Calculated properties

Crystal	Space group	Method	Result
SnVSbO6	P-31c	r²SCAN+U	ratio of bulk modulus to shear modulus 2.02; vl 7.32 km s⁻¹; sound velocity vT (shear mode) 4.00 km s⁻¹; average sound velocity 4.46 km s⁻¹; characteristic Debye temperature Θ 593 K; κL,min 1.7 W m-1 K-1
Sc₂HfIr₂	P3̄m1	r2SCAN meta-GGA	perceptual lightness L* 77; a* -2; CIELAB yellow-blue coordinate b* 2; CIELAB chroma 3
C₃H₃AgN₂	Pbca	r²SCAN+rVV10	EFG Vzz (Ag) -25.5 ×10²¹ V/m²; electric field gradient asymmetry η at the silver nucleus 0.20
Li₄CoSiO₆	C2	r²SCAN+U	VBM offset between the two spin channels 0.13 eV; spin splitting between the conduction band edges 0.31 eV